Simulation summary

Task: estimate the r²SCAN+rVV10 result for a free-standing (111) film of 5 cation layers cut from monoclinic (P21/c) Hf0.5Zr0.5O2 (Hf and Zr in alternate planes, with 1 × (O added as a peroxide) on each face per 49 Å² cell) (remark: not checked against measurements).
Answer: cation layer 1–2 spacing change vs. bulk (layer 1 on the higher-E_vac side) -0.3 %, cation layer 2–3 spacing change vs. bulk (layer 1 on the higher-E_vac side) 0.4 %, cation layer 3–4 spacing change vs. bulk (layer 1 on the higher-E_vac side) 0.3 % and cation layer 4–5 spacing change vs. bulk (layer 1 on the higher-E_vac side) -0.1 %

Q: What does r²SCAN+rVV10 give for a vacuum-separated ZrO2 (112) slab containing 16 cation planes and constructed from the tetragonal structure (space group P42/nmc) (indexed with a = 3.6 Å, b = 3.6 Å, c = 5.2 Å, no adsorbates) (remark: this method missed its lab check)?
A: The (d_1,2 − d_bulk)/d_bulk for cation planes numbered from the surface (mean over both sides of the slab) is -16.1 %, the (d_2,3 − d_bulk)/d_bulk for cation planes numbered from the surface (mean over both sides of the slab) is 9.8 %, the (d_3,4 − d_bulk)/d_bulk for cation planes numbered from the surface (mean over both sides of the slab) is -1.6 %, the (d_4,5 − d_bulk)/d_bulk for cation planes numbered from the surface (mean over both sides of the slab) is 0.4 %, the (d_5,6 − d_bulk)/d_bulk for cation planes numbered from the surface (mean over both sides of the slab) is 0.1 % and the (d_6,7 − d_bulk)/d_bulk for cation planes numbered from the surface (mean over both sides of the slab) is 0.0 %.

Task: estimate the r²SCAN+rVV10 result for a slab model of the orthorhombic Pca21 HfO2 (110) surface (free-standing, 4 cation layers) (bare slab, polar direction along c) (remark: this method missed its lab check).
Answer: (d_1,2 − d_bulk)/d_bulk for cation planes numbered from the surface (mean over both sides of the slab) -22.6 % and (d_2,3 − d_bulk)/d_bulk for cation planes numbered from the surface (mean over both sides of the slab) 15.3 %

Q: What does r²SCAN+rVV10 give for a free-standing (110) film of 8 cation layers cut from zinc blende (F-43m) GaN (indexed with a = 4.5 Å, b = 4.5 Å, c = 4.5 Å, no adsorbates) (remark: this method missed its lab check)?
A: The (d_1,2 − d_bulk)/d_bulk for cation planes numbered from the surface (mean over both sides of the slab) is -15.8 %, the (d_2,3 − d_bulk)/d_bulk for cation planes numbered from the surface (mean over both sides of the slab) is 3.9 %, the (d_3,4 − d_bulk)/d_bulk for cation planes numbered from the surface (mean over both sides of the slab) is -1.4 % and the (d_4,5 − d_bulk)/d_bulk for cation planes numbered from the surface (mean over both sides of the slab) is 0.8 %.

Q: What does r²SCAN+rVV10 give for an unsupported 5-cation-layer slab model of the (100) surface of cubic fluorite CeO2 (Fm-3m) (clean surface) (remark: this method missed its lab check)?
A: The (d_1,2 − d_bulk)/d_bulk for cation planes numbered from the surface (mean over both sides of the slab) is 1.3 % and the (d_2,3 − d_bulk)/d_bulk for cation planes numbered from the surface (mean over both sides of the slab) is 0.4 %.

Q: What does r²SCAN+rVV10 give for a free-standing (001) film of 6 cation layers cut from θ (C2/m) Al2O3 (indexed on a 11.8 × 2.9 × 5.6 Å cell, 2×1 cell, with 1 NH3 taken up on each face per 34 Å² cell) (remark: not checked against measurements)?
A: The (d_1,2 − d_bulk)/d_bulk for cation planes numbered from the surface (mean over both sides of the slab) is 0.5 %, the (d_2,3 − d_bulk)/d_bulk for cation planes numbered from the surface (mean over both sides of the slab) is 0.1 % and the (d_3,4 − d_bulk)/d_bulk for cation planes numbered from the surface (mean over both sides of the slab) is 0.0 %.

Task: estimate the r²SCAN+rVV10 result for a freestanding (110)-oriented rutile TiO2 (P42/mnm) film 4 cation layers thick (2×1 supercell, 2 × (O adsorbed as peroxide) per 38 Å² cell on each surface) (remark: not checked against measurements).
Answer: (d_1,2 − d_bulk)/d_bulk for cation planes numbered from the surface (mean over both sides of the slab) -0.2 % and (d_2,3 − d_bulk)/d_bulk for cation planes numbered from the surface (mean over both sides of the slab) 1.4 %

Task: estimate the r²SCAN+rVV10 result for an isolated slab of 6 cation layers cut parallel to the (100) plane of β-Ga2O3 (space group C2/m) (indexed with a = 12.2 Å, b = 3.0 Å, c = 5.8 Å, no adsorbates) (remark: this method missed its lab check).
Answer: (d_1,2 − d_bulk)/d_bulk for cation planes numbered from the surface (mean over both sides of the slab) -0.1 %, (d_2,3 − d_bulk)/d_bulk for cation planes numbered from the surface (mean over both sides of the slab) -1.1 % and (d_3,4 − d_bulk)/d_bulk for cation planes numbered from the surface (mean over both sides of the slab) -0.1 %